DFT results

With r2SCAN+D3(BJ), we obtain for a cadmium substitutional on copper (Cd_Cu) in MgCu2SnTe4 (space group P-42m) (25% Cd substitution) a density of states within about 0.4 eV of the Fermi energy of 0.188 states/eV per atom.

With optPBE-vdW, we obtain for In3GaNAs3 (space group P1) a density of states within about 0.4 eV of the Fermi energy of 0.109 states/eV per atom.

Calculations on the neutral calcium vacancy (V_Ca) (11-fold site) in Ca6NiAs2 (space group P-62m) (27-atom simulation cell) with optB88-vdW yield a density of states within about 0.4 eV of the Fermi energy of 0.550 states/eV per atom, a spin polarization P close to the Fermi level of -1.51 %, a total spin moment per cell of 1.869 μB and a maximum local spin moment of 0.078 μB.

Calculations on ScFeSi (space group P4/nmm) with HSE06 yield a density of states within about 0.4 eV of the Fermi energy of 0.476 states/eV per atom.